Computed values

rev-vdW-DF2//r2SCAN+rVV10 gives the etch step Cl2(g) → 2 Cl (each on 1 Si) (Cl2 breaking its Cl-Cl bond) on bare 4H-SiC(11-20) surface (periodic surface cell, 1.07 nm² in area) (remark: not checked against measurements; its electronic state is in doubt; the path was followed in a higher electronic state) a reaction energy ΔE_r from the isolated reactants to the product of -3.84 eV. optB88-vdW//rev-vdW-DF2 predicts that the reaction Ru(C2H5)Cp(CO)2* + H* → RuCp(CO)2* + C2H6* on Ru(10-11) (remark: this method puts whole depositions too far uphill) has a ΔE of reaction with adsorbates at infinite separation of -0.90 eV. rev-vdW-DF2 predicts that the dissociation of adsorbed HfNBr into adsorbed HfBr and N on Hf/N-terminated HfN(100) (remark: this method puts whole depositions too far uphill) has a ΔE of reaction with adsorbates at infinite separation of 2.90 eV. optB88-vdW//rev-vdW-DF2 gives the reaction SiH3SiH2* → SiH3* + SiH2* on Si-terminated HfSi(210) (axes b < c < a) (remark: not checked against measurements; an adsorbate has partly split) a ΔE of reaction with adsorbates at infinite separation of 0.19 eV.